PET-OMAD-S (machine-learned potential) predicts that K2InH5 (P4/mmm) has a shear modulus (Hill average) of 10.06 GPa, a Young's modulus (Hill average) of 25.01 GPa, an elastic constant C11 of 29.52 GPa, an elastic constant C12 of 3.28 GPa, an elastic constant C13 of 7.89 GPa and an elastic constant C33 of 58.02 GPa.

EAM (force field) gives face-centered cubic Ti a shear modulus (Hill average) of 34.04 GPa, a Young's modulus (Hill average) of 91.57 GPa, an elastic constant C11 of 119.9 GPa, an elastic constant C12 of 87.86 GPa, an elastic constant C44 of 56.01 GPa and a Poisson's ratio (Hill average) of 0.345. In experiments on Ti (hcp), the Young's modulus is 116 GPa (average). In experiments on Ti (hcp, P63/mmc), the Poisson's ratio is 0.33. In experiments on Ti (α (hcp), P63/mmc), the shear modulus is 44 GPa (293 K).

PBEsol predicts that RuGaF6 (R-3) has a shear modulus (Hill average) of 35.90 GPa, a Young's modulus (Hill average) of 84.32 GPa, an elastic constant C11 of 78.91 GPa, an elastic constant C12 of -1.24 GPa, an elastic constant C13 of 40.69 GPa and an elastic constant C33 of 109.6 GPa.

MACE-MPA-0 (machine-learned potential) predicts that ScAu2Sn (R-3m) has a shear modulus (Hill average) of 11.26 GPa, a Young's modulus (Hill average) of 32.46 GPa, an elastic constant C11 of 94.13 GPa, an elastic constant C12 of 90.99 GPa, an elastic constant C44 of 30.43 GPa and a highest zone-centre vibration of the computed cell of 152.3 cm⁻¹.

PET-OMat-S (machine-learned potential) predicts that Ti4Ga3Al (Pmm2) (keeping the Zr4Ga3Al lattice) has a shear modulus (Hill average) of 22.53 GPa, a Young's modulus (Hill average) of 55.22 GPa, a Poisson's ratio (Hill average) of 0.225, a longitudinal speed of sound in a polycrystal of 3.749 km/s, a transverse speed of sound in a polycrystal of 2.232 km/s and an elastic Debye temperature of 272.7 K.

PET-OMat-S (machine-learned potential) gives HfVF6 (Fm-3m) a shear modulus (Hill average) of 33.11 GPa, a Young's modulus (Hill average) of 86.46 GPa, an elastic constant C11 of 202.9 GPa, an elastic constant C12 of 9.84 GPa, an elastic constant C44 of 12.96 GPa and a Poisson's ratio (Hill average) of 0.306.

EAM (force field) gives NiAu4Cu3 (Pmmm) (remark: doubtful: it relaxed to a cell whose proportions differ from the given one's by over 8%) a shear modulus (Hill average) of 32.87 GPa, a Young's modulus (Hill average) of 90.51 GPa, a Poisson's ratio (Hill average) of 0.377, a longitudinal speed of sound in a polycrystal of 3.325 km/s, a transverse speed of sound in a polycrystal of 1.478 km/s and an elastic Debye temperature of 204.5 K.

PET-MAD-S 1.6 (machine-learned potential) gives WAs2 (Pa-3) a shear modulus (Hill average) of 11.85 GPa, a Young's modulus (Hill average) of 34.63 GPa, an energy relative to the C2/m structure of 544.1 meV/atom, a Poisson's ratio (Hill average) of 0.462, a longitudinal speed of sound in a polycrystal of 4.226 km/s and a transverse speed of sound in a polycrystal of 1.129 km/s.

optB88-vdW predicts that TaRuFeAl (F-43m) has a shear modulus (Hill average) of 125.2 GPa, a Young's modulus (Hill average) of 318.2 GPa, an elastic constant C11 of 403.1 GPa, an elastic constant C12 of 144.8 GPa and an elastic constant C44 of 122.7 GPa.

MACE-MPA-0 (machine-learned potential) gives ScNbCoZn (P4mm) a shear modulus (Hill average) of 31.48 GPa, a Young's modulus (Hill average) of 86.75 GPa, an elastic constant C11 of 143.1 GPa, an elastic constant C12 of 108.8 GPa, an elastic constant C13 of 106.8 GPa and an elastic constant C33 of 135.9 GPa.

MACE-MPA-0 (machine-learned potential) predicts that Cd5Zn2Se3Te4 (R3m) has a shear modulus (Hill average) of 14.52 GPa, a Young's modulus (Hill average) of 38.80 GPa, an elastic constant C11 of 62.59 GPa, an elastic constant C12 of 29.14 GPa, an elastic constant C13 of 25.04 GPa and an elastic constant C33 of 71.34 GPa.

PET-OMat-S (machine-learned potential) predicts that Cs2NiIClBr2 (Pm) (keeping the Cs2PtIClBr2 lattice) has a shear modulus (Hill average) of 4.18 GPa, a Young's modulus (Hill average) of 10.38 GPa, a Poisson's ratio (Hill average) of 0.241, a longitudinal speed of sound in a polycrystal of 1.900 km/s, a transverse speed of sound in a polycrystal of 1.110 km/s and an elastic Debye temperature of 102.9 K.